DFT results

Task: estimate the SCAN result for Pb at the Ta position in TaV2 Laves phase [Fd-3m, cubic] (1-in-8 replacement) (remark: doubtful: it includes the strain energy of another functional's geometry).
Answer: substitution energy E_sub 1.24 eV

Task: estimate the PET-OMat-S (machine-learned potential) result for a neutral S vacancy (site 2 of 4) in WMo2S6 [Cm, monoclinic] (36-atom cell, chemical potentials of the pure elements) (remark: doubtful: it includes the strain energy of another functional's geometry).
Answer: formation energy 2.76 eV

Task: estimate the HISS result for V2Te3 [R-3, rhombohedral] (remark: not the ground state).
Answer: calculated Eg 0.00 eV

Q: What does r2SCAN give for Rb2BaCd2Se3S [Cm, monoclinic]?
A: The V/N is 33.8 Å^3/atom.

Q: What does HSE06 give for Pt at the Cu position (next to 6 Ag and 6 Cu) in Ag2Cu7 [R-3, rhombohedral] (1-in-28 replacement) (remark: doubtful: it includes the strain energy of another functional's geometry)?
A: The substitution energy E_sub is -0.50 eV.

Task: estimate the HSEsol result for MgInBr3 [Pnma].
Answer: calculated Eg 2.74 eV

Task: estimate the HSE06+D3(BJ) result for Bi4As4Se8TeS3 [Pm].
Answer: calculated Eg 0.60 eV

Q: What does LDA give for Fe3Co3Ni4 [P3m1, trigonal] (remark: doubtful: it includes the strain energy of another functional's geometry)?
A: The formation energy is 0.03 eV/atom.

Task: estimate the HSE12s result for Sc2HfGa(110) [P4/mmm, tetragonal] (film 4.5 angstroms in thickness).
Answer: N(E) within ~0.2 eV of EF 0.792 states/eV per atom

Q: What does LDA give for Ca6ZrSe8 [I4/mmm, tetragonal]?
A: The calculated largest eigenvalue gap in the neighborhood of the Fermi level is 1.583 eV and the calculated E_gap (HOMO-LUMO) is 1.583 eV.

Q: What does r2SCAN+rVV10 give for a neutral Mo vacancy (next to 6 Te) in WMoS2SeTe [P3m1] (36-atom cell)?
A: The mean radial shift ⟨Δr⟩ of the defect's first neighbours (negative if inward) is -0.077 Å and the largest displacement magnitude among host-lattice atoms is 0.110 Å.

Q: What does PET-OMat-S (machine-learned potential) give for Ni3Cu(11-20) [R-3m, rhombohedral] (film 6.2 angstroms in thickness)?
A: The surface formation energy is 2.27 J/m².

Q: What does r2SCAN give for Sb at the As position (4-fold site) in Ca2TiRh4As3 [P-4m2, tetragonal] (1-in-9 replacement)?
A: The N(E) within ~0.4 eV of EF is 0.586 states/eV per atom.

Task: estimate the PBEsol result for CrCo5 [Amm2, orthorhombic] (remark: doubtful).
Answer: B0 245 GPa

Q: What does PBEsol give for ordered SrCuSi0.75Ge1.25 [Cm, monoclinic]?
A: The mass density is 5.575 g/cm^3, the mean nearest-neighbour distance is 2.602 Å, the unit-cell parameter a is 8.768 Å, the lattice parameter b is 8.131 Å, the c-axis lattice parameter is 9.059 Å and the cell angle beta (conventional cell) is 104.0 degrees.

Task: estimate the r2SCAN result for Mn3Rh(111) [Pm-3m, cubic] (film 6.2 angstroms in thickness) (remark: doubtful).
Answer: E_vac − EF 4.49 eV

Q: What does rev-vdW-DF2 give for a 2D form of ordered W0.5Mo0.5S0.5Se1.5 [Pm, monoclinic] (layer count 2)?
A: The calculated Eg is 1.10 eV.

Task: estimate the DD-RSH-CAM result for Ru at the Ge position in half-Heusler TiPtGe [F-43m, cubic] (1-in-8 replacement).
Answer: calculated largest eigenvalue gap in the neighborhood of the Fermi level 0.503 eV and calculated E_gap (HOMO-LUMO) 0.503 eV

Task: estimate the PBEsol result for the (010) surface of Ca3Sc2HfAs6 [C2/m] (5.9 Å film).
Answer: surface formation energy 1.06 J/m²

Task: estimate the LDA result for PtTa2S6 [C2/m].
Answer: N(E) within ~0.4 eV of EF 0.141 states/eV per atom

Task: estimate the HSE06 result for a (100)-cut slab of SrIrNiSb2 (around 11 Å in thickness, indices relative to the ordered structure's axes).
Answer: calculated Eg 0.00 eV

Task: estimate the HSE06 result for LaNi4Ge2(101) [I4/mcm, tetragonal] (film 7.8 angstroms in thickness).
Answer: E_vac − EF 3.50 eV

Task: estimate the HSE06 result for Hg2ZnS3(010) [Cmc21, orthorhombic] (film 7.0 angstroms in thickness).
Answer: EA 4.20 eV

Q: What does MACE-MPA-0 (machine-learned potential) give for Co2AgAl4 [R-3m, rhombohedral]?
A: The frequency of the lowest Γ-point optical mode (negative values denote imaginary frequencies) is 47.91 cm^-1.